Ge3Sb6Se2STe9, sheet; DFT (LDA) (remark: doubtful: it includes the strain energy of another functional's geometry); energy of mixing from GeSb2SeTe3 and GeSb2STe3 as such sheets: 2.611 meV/atom
Ge3S2Sb6SeTe9, 2D slab; DFT-PBEsol (remark: doubtful: the cell and its end members may not have kept one structure); energy of mixing from GeSb2SeTe3 and GeSb2STe3 as such sheets: 1.937 meV/atom